Calculated properties

compound, system, functional, remark, reaction energy for dissociation at 0 K [eV]
removal of one neutral chlorine atom from Si(SiH3)Cl3⁺ in vacuum to leave Si(SiH3)Cl2⁺, -, ωB97M-V//ωB97X-D3(BJ), not checked against measurements, 2.06
gas-phase dissociation SnMe3(OSiMe3)⁺ → SnMe3 + OSiMe3⁺ (rearranged), -, ωB97M-V//ωB97X-D3(BJ), not checked against measurements, 1.66
gas-phase dissociation GaMeI2⁻ → GaI2⁻ + CH3, -, ωB97M-V//ωB97X-D3(BJ), not checked against measurements, 1.22
gas-phase dissociation GaMe2(OAc)⁺ → GaMe2 + OAc⁺ (rearranged), -, ωB97M-V//ωB97X-D3(BJ), not checked against measurements, 3.70
GeClBr⁺ → Br⁺ + GeCl in the gas phase, -, ωB97M-V//ωB97X-D3(BJ), not checked against measurements, 5.22
gas-phase dissociation Ir(Me-amd)2⁺ → Ir(Me-amd)⁺ + Me-amd, "Me-amd: N,N'-dimethylacetamidinato", ωB97M-V//ωB97X-D3(BJ), not checked against measurements; a ground state's spin is unsure, 5.05
removal of one neutral fluorine atom from WSF4⁺ in vacuum to leave WSF3⁺, -, ωB97M-V//ωB97X-D3(BJ), not checked against measurements, 2.38
gas-phase dissociation Ti(NMe2)2(OH)2⁺ → Ti(NMe2)2(OH) + OH⁺, -, ωB97M-V//ωB97X-D3(BJ), not checked against measurements, 10.63
gas-phase dissociation Si(OH)(OEt)3⁺ → Si(OH)(OEt)2⁺ + OEt, -, ωB97M-V//ωB97X-D3(BJ), not checked against measurements; a structure keeps a stray imaginary mode, 1.86
gas-phase dissociation ZnMePh⁻ → ZnPh + CH3⁻, -, ωB97M-V//ωB97X-D3(BJ), not checked against measurements; the ion is at best metastable, 2.81
the gas-phase dissociation MoCl3Br⁺ → MoCl2Br + Cl⁺, -, ωB97M-V//ωB97X-D3(BJ), not checked against measurements, 7.43
gas-phase dissociation SnH3(tBu)⁺ → SnH2(tBu) + H⁺, -, ωB97M-V//ωB97X-D3(BJ), not checked against measurements, 8.45
the gas-phase dissociation Mo(CO)3(PH3)⁻ → Mo(CO)3⁻ + PH3, -, ωB97M-V//ωB97X-D3(BJ), not checked against measurements, 1.19
gas-phase dissociation Mo(O)Me⁻ → MoO + CH3⁻, -, ωB97M-V//ωB97X-D3(BJ), not checked against measurements; a ground state's spin is unsure, 3.91
(CF3)2CFC(O)CF2⁻ + F dissociation channel of isolated C5F10O⁻, parent molecule: perfluoro(3-methyl-2-butanone), ωB97M-V//ωB97X-D3(BJ), not checked against measurements, 3.73
gas-phase dissociation SiCl2(NEt2)⁻ → SiCl(NEt2) + Cl⁻, -, ωB97M-V//ωB97X-D3(BJ), not checked against measurements, 1.40
gas-phase dissociation mmp⁻ → CH3OCH2C(CH3)2⁻ (as loosely held pieces) + O, parent molecule: 1-methoxy-2-methyl-2-propoxyl radical, ωB97M-V//ωB97X-D3(BJ), not checked against measurements, 4.86
removal of a neutral NH2 fragment from GeH(NH2)2⁺ in vacuum to leave GeH(NH2)⁺, -, ωB97M-V//ωB97X-D3(BJ), not checked against measurements, 4.25
gas-phase dissociation (SiMe2OMe)2O⁻ (in loosely held pieces) → CH3OSi(CH3)2OSi(CH3)2OCH2⁻ (rearranged) + H, "parent molecule: 1,3-dimethoxytetramethyldisiloxane", ωB97M-V//ωB97X-D3(BJ), not checked against measurements; the ion is at best metastable, 2.12
gas-phase dissociation SiMe2(OEt)⁻ → SiMe(OEt) + CH3⁻, -, ωB97M-V//ωB97X-D3(BJ), not checked against measurements, 3.07
gas-phase dissociation CH2=CMeCOOMe⁻ → CH3OCO⁻ + CH3CCH2, parent molecule: methyl methacrylate, ωB97M-V//ωB97X-D3(BJ), not checked against measurements; the ion is at best metastable, 2.86
formation of the PF3⁻ fragment ion from gas-phase Mo(PF3)3⁻ by neutral loss of Mo(PF3)2, -, ωB97M-V//ωB97X-D3(BJ), not checked against measurements; a ground state's spin is unsure, 4.55
the gas-phase dissociation InH3(CO)⁺ (in loosely held pieces) → InH3 + CO⁺, -, ωB97M-V//ωB97X-D3(BJ), not checked against measurements, 5.08
gas-phase dissociation MoO2(NMe2)2⁻ → MoO(NMe2)2 + O⁻, -, ωB97M-V//ωB97X-D3(BJ), not checked against measurements, 6.11
TaO⁻ + I dissociation channel of isolated TaOI⁻, -, ωB97M-V//ωB97X-D3(BJ), not checked against measurements, 3.95
gas-phase dissociation InMe3(NMe3)⁻ (in loosely held pieces) → InMe2(NMe3)⁻ + CH3, -, ωB97M-V//ωB97X-D3(BJ), not checked against measurements; the ion is at best metastable; a dipole-bound anion wouldn't show in this basis, 1.59
the gas-phase dissociation TiCpH3⁻ → TiH3 + Cp⁻, -, ωB97M-V//ωB97X-D3(BJ), "not checked against measurements; unsure, as CCSD(T) disagrees", 3.27
gas-phase dissociation TeH(tBu)⁻ (in loosely held pieces) → Te(tBu) + H⁻, -, ωB97M-V//ωB97X-D3(BJ), not checked against measurements, 2.18
the gas-phase dissociation GaBr3(OMe2)⁺ → GaBr2(OMe2)⁺ + Br, -, ωB97M-V//ωB97X-D3(BJ), not checked against measurements, 0.73
removal of one neutral hydrogen atom from P(O)H2⁺ in vacuum to leave P(O)H⁺, -, ωB97M-V//ωB97X-D3(BJ), not checked against measurements, 3.39
gas-phase dissociation IrCp(CO)(N2)⁺ → IrCp(N2) + CO⁺, -, ωB97M-V//ωB97X-D3(BJ), not checked against measurements, 9.93
gas-phase dissociation Ta(NtBu)(NMe2)3⁺ → Ta(NtBu)(NMe2)2⁺ + NMe2, -, ωB97M-V//ωB97X-D3(BJ), not checked against measurements, 2.84